r2SCAN meta-GGA predicts that AlPd2Pt (space group P4/mmm) has a formation energy of -0.65 eV per atom.
r2SCAN meta-GGA predicts that Al2HfZr3C2 (space group P-3m1) has a density of states within about 0.4 eV of the Fermi level of 0.339 states/eV per atom.